Simulation summary

PBEsol ΔSCF on r²SCAN+rVV10 geometries gives a C atom (bonded to 3 H and C; one of 4 alike) of intact adsorbed Zr(OEt)4 on OH-terminated α-cristobalite SiO2(101) bearing 4.9 single Si–OH groups per square nanometer (at a coverage of 0.61/nm²) (remark: not checked against measurements) a core-level C 1s binding-energy shift (relative to C bonded to 3 H and C in gaseous Zr(OEt)4) of -0.17 eV.
rev-vdW-DF2//r²SCAN+rVV10 gives the reaction SnH3* + H* → SnH2* + H2(g) (elimination from an adsorbed fragment; the group's H leaves with the other site's H) at the two atoms of one dimer (Ge-SnH3 and Ge-H) on otherwise H-covered Ge(001)-2×1 (2.56 nm² cell) (remark: not checked against measurements; the path's product lies well above the lowest) a reverse barrier (from the adsorbed products) of 0.15 eV.
rev-vdW-DF2 gives the reaction IrCp(CO)2* + O* → IrCp(CO)* + CO2* on Ir(111) precovered with 7.4 O per nm² (lateral cell area: 1.61 nm²) (remark: this method missed its lab check on clean surfaces' barriers; the barrier may be far too high, as the path may not begin at the reactant's lowest pose; it binds differently on the clean surface; the clean surface's cell may differ in width; the clean surface's value is doubtful) an energy of the transition state less that on the clean surface, both relative to the gas of 2.19 eV.
optB88-vdW//rev-vdW-DF2 predicts that TiBr4 on Si-terminated C54 TiSi2(111) with preadsorbed CH3 (8.8 nm⁻²) (lateral cell area: 1.36 nm²) (remark: the same calculation in rev-vdW-DF2 missed its lab check on clean surfaces; the surface itself rearranges; may include a further rebuilding of the surface) has an adsorption energy (negative if bound) of -0.68 eV.
RPBE on r²SCAN geometries predicts that manganese impurity atoms dissolved in Os [P6_3/mmc] (remark: the same calculation in r2SCAN missed its lab check on differences between solutes) has an equilibrium activation energy of diffusion by vacancies, from its most stable site of 5.82 eV.
transition-state theory on r²SCAN+rVV10 gives the reaction NMe2* + H* → HNMe2 (ligand's removal by adsorbed hydrogen; following HNMe2 → NMe2* + H*) on uncovered Pt(111) surface (lateral cell area of 1.07 nm²) (remark: not checked against measurements; its electronic state is in doubt; the products lie above the transition state) a log10 of the rate constant of crossing the barrier in s⁻¹ (100 °C) of 5.1, a log10 of the rate constant of crossing the barrier in s⁻¹ (200 °C) of 6.9, a log10 of the rate constant of crossing the barrier in s⁻¹ (300 °C) of 8.1 and a log10 of the rate constant of crossing the barrier in s⁻¹ (400 °C) of 8.9.
transition-state theory on r²SCAN+rVV10 with RPBE's prefactor predicts that a single Hf adatom at an A step (with a square microfacet) of Co(0001) (remark: this method missed its lab check on barriers) has a rate per path of hopping along the step's foot (25 °C) of 2.1e+10 s⁻¹ and a rate per path of hopping along the step's foot (100 °C) of 4.9e+10 s⁻¹.
G0W0@ωB97X-D3(BJ)//ωB97X-D3(BJ) predicts that gaseous Pt(CO)2(NH3) (name: amminedicarbonylplatinum) (remark: not checked against measurements) has a binding energy of occupied level 13 (counted from the highest, with levels of like energy grouped) of 34.1 eV.